First-principles data

Ag<sub>3</sub>MnS<sub>4</sub> (silver manganese sulfide) (I-42m) was studied in r2SCAN meta-GGA, where its formation enthalpy equals -0.3 eV per atom.
YCu<sub>2</sub>AlSi (yttrium copper aluminum silicide) (I4mm) was studied in r2SCAN meta-GGA, where its formation enthalpy equals -0.5 eV per atom.
the Ba-Th-Mg-Bi compound Ba<sub>2</sub>ThMg<sub>2</sub>Bi<sub>4</sub> (C2/m) was studied in r2SCAN+rVV10, where its formation enthalpy equals -0.9 eV per atom.
Within r2SCAN meta-GGA, Pt<sub>4</sub>GaSi<sub>3</sub> (platinum gallium silicide) (Pm) is found to have a formation enthalpy of -0.7 eV per atom.
Within r2SCAN meta-GGA, In<sub>3</sub>(BF<sub>4</sub>)<sub>2</sub> (R-3m) is found to have a formation enthalpy of -2.5 eV per atom.
ordered BaTe<sub>0.75</sub>S<sub>0.25</sub> (P2/c) was studied in r2SCAN+rVV10, where its formation enthalpy equals -2.2 eV per atom.
MoNiP<sub>2</sub> (molybdenum nickel phosphide) (Pnma) was studied in r2SCAN meta-GGA, where its formation enthalpy equals -0.5 eV per atom.
Within r2SCAN+U, NaCaMnO<sub>4</sub> (sodium calcium manganese oxide) (Cmcm) is found to have a formation enthalpy of -2.2 eV per atom.
Within r2SCAN+rVV10, InSbTe<sub>3</sub> (Pnma) is found to have a formation enthalpy of -0.2 eV per atom.
Within r2SCAN meta-GGA, the V-W-Pd compound V<sub>5</sub>W<sub>4</sub>Pd (P4/mmm) is found to have a formation enthalpy of -0.1 eV per atom.
NaCa<sub>2</sub>PuF<sub>8</sub> (sodium calcium plutonium fluoride) (I4/mmm) was studied in r2SCAN meta-GGA, where its formation enthalpy equals -4.0 eV per atom.
Within r2SCAN meta-GGA, the Ca-Nb-Rh compound CaNbRh<sub>2</sub> (P4/mmm) is found to have a formation enthalpy of -0.5 eV per atom.
HfAu2 (I4/mmm) was studied in r2SCAN meta-GGA, where its formation enthalpy equals -0.6 eV per atom.
Within r2SCAN+rVV10, NiVTe<sub>2</sub> (nickel vanadium telluride) (Cmce) is found to have a formation enthalpy of -0.4 eV per atom.
Cm4Po3S4 (C2/m) was studied in r2SCAN+rVV10, where its formation enthalpy equals -1.8 eV per atom.
SrAg4Ga2 (Cmmm) was studied in r2SCAN meta-GGA, where its formation enthalpy equals -0.2 eV per atom.